Simulation summary

When the reaction MoOCl3* + H2 → MoHOCl2* + HCl on a-HfO2 (6.7 OH/nm²) after dissociative adsorption of MoOCl4 into MoOCl3* and Cl* (1.19 nm² cell, gas at 10 Pa) is calculated with transition-state theory on HSE06-D3(BJ)//r2SCAN+rVV10 (remark: not checked against measurements; one patch of a glass that a learned potential made; other bonds change too; the precursor's own reaction is doubtful; the reference surface relaxed to a lower form), the E_A (Arrhenius) for volatile product desorption at 250 °C is 0.25 eV and the log10(k_des/s⁻¹) of the gaseous product at 250 °C is 12.7.